DFT results

SevenNet-0 (machine-learned potential) run on Sr₂SO (P4/mmm, No. 123) finished: volume = 23.0 A^3/atom
LDA run on boron monoarsenide (P6₃/mmc, No. 194), +1% biaxial strain in the (0001) plane, other dimensions held finished: minimum optical phonon frequency ω_min at the Γ point (imaginary modes negative) = 23.24 cm-1